Computed values

According to LDA on r2SCAN+rVV10 geometries, a CoAl(001)/BaTiO₃(001)/CoAl(001) capacitor (P4mm film, Co-terminated electrodes) under short-circuit boundary conditions (17 cation planes thick, ending in BaO, CsCl-type CoAl strained to fit the film, abrupt single-domain model) (remark: not checked against measurements; sensitive to spin; carriers spilled into the film in r2SCAN+rVV10, so barriers and fields reflect a pinned band edge, not the interface) has an out-of-plane electric field E_z inside the film (negative if antiparallel to P) of -1.8 MV/cm. At the CCSD(T)//ωB97X-D3(BJ) level, gaseous SiF3(NHMe) (name: trifluoro(methylamino)silane) (remark: not checked against measurements; the ion is at best metastable) shows an E(neutral) − E(anion) at the anion's equilibrium geometry of 1.70 eV. According to r²SCAN, Ge (Fd-3m) with P on 0.781% of the Ge sites (3.4×10²⁰ cm⁻³) (periodic array of neutral dopants, at the undoped r2SCAN lattice, no spin-orbit coupling, conduction band edge taken at L) (remark: the same calculation in HSE06 missed its lab check; the sampled k-points may miss some valleys) has an increase in the absorption threshold energy on adding the same number of electrons to the undoped host in jellium of 0.370 eV, an optical effective mass for the same electron doping modelled by a uniform neutralising background instead of dopants of 0.145 m₀ and a Drude plasma frequency of the pristine host with the same electron concentration and a uniform compensating background of 1.80 eV. According to PBEsol on rescaled r2SCAN geometries, cleavage through a sheet of S on Al sites in the (111) plane of Al in Fm-3m (3.63 S per nm² or 1 per 4 primitive cells of the plane, neutral cell, cut between atomic planes 2.30 Å apart) (remark: not checked against measurements) has a relaxed work of separation W_sep (both surfaces combined) of 1.231 J m-2.